Simulation summary

DFT (PBEsol) predicts that W2MoO9 (Cmmm) (ε_biax = -0.8% in the (001) plane) (remark: doubtful: the gap is so narrow that the bands may be inverted) has a hole mass (harmonic mean over directions) of 1.846 m_e.